First-principles data

Compound  Space group  System  Functional  Result
BaCu₂FeS₄  I4̄2m  -  PBEsol  density of states within about 0.2 eV of the Fermi level 0.528 states/eV per atom; spin polarisation near the Fermi level 57.01 %; largest spin moment on one atom 2.995 μB
LaCo₂  Fd3̄m  no spin  vdW-DF-C09  density of states within about 0.2 eV of the Fermi level 1.438 states/eV per atom
Cu₃Se₂  R32  at 12 GPa  PBEsol  density of states within about 0.2 eV of the Fermi level 0.753 states/eV per atom
NiAg₃O₆  Cmmm  -  PBEsol  density of states within about 0.2 eV of the Fermi level 0.745 states/eV per atom